DFT results

K6OTe2 (Fm-3m); HSE06 hybrid DFT; ρ: 2.708 g cm⁻³; average nearest-neighbor distance: 2.789 angstrom; unit cell dimension a: 10.74 angstrom; average distance from the K site to its first coordination shell: 2.499 angstrom